Task: estimate the r2SCAN meta-GGA result for a Ga atom (with a share of the trapped electrons; neighbours O at 1.87, 1.95 and 2.01 Å; nearest metal Zn at 2.49 Å; 1.68 Å from the defect) at an O vacancy (charge 0; the missing O was bonded to 2 Ga and 1 Zn; nearest metals Zn at 1.6 Å, Ga at 1.7 Å, Ga at 2.4 Å, Ga at 3.1 Å and Ga at 3.2 Å) in amorphous GaZnO_x (Ga/Zn = 2/1) (remark: a learned potential made the glass).
Answer: Δns in the atomic sphere relative to the same atom without the defect 0.13